First-principles data

PBEsol predicts that NbTaSn2O7 (Cm) has a longitudinal speed of sound in a polycrystal of 4.413 km/s, a transverse speed of sound in a polycrystal of 2.375 km/s and an elastic Debye temperature of 329.0 K.

PET-OMat-S (machine-learned potential) predicts that InIrZrMg (F-43m) (+3% biaxial strain in (001), no Poisson relaxation) has an energy relative to the unstrained cell of 25.36 meV/atom and a mean in-plane stress, positive in tension of 6.946 GPa.

rigid-ion Morse (force field) gives Sn2ZnMg3O8 (P-3m1) a lowest optical phonon at the zone centre (negative if imaginary) of -149.8 cm⁻¹.

PBEsol predicts that PtNb2Ti (Ama2) has a phonon-limited resistivity at 300 K of 51 μΩ cm.

PBEsol gives Ni2Ti2GeSi (P4mm) an elastic constant C33 of 333.5 GPa, an elastic constant C44 of 80.97 GPa, a Drude plasma energy (mean over directions) of 2.119 eV, a Drude plasma energy (in the basal plane) of 2.126 eV, a Drude plasma energy (along c) of 2.106 eV and a resistivity times mean free path, ρλ (mean over directions) of 27.25 10⁻¹⁶ Ω m².

r2SCAN+SOC predicts that Rh2CuGa (Fm-3m) has a formation energy of -0.4 eV per atom.

Stillinger-Weber (force field) gives Cd8S2Te5Se (P1) a transverse speed of sound in a polycrystal of 2.084 km/s and an elastic Debye temperature of 220.8 K.

PBEsol predicts that Ni5Pt (P-6m2) (-1.5% (0001) biaxial strain) has a strain normal to the (0001) plane of 1.340 %.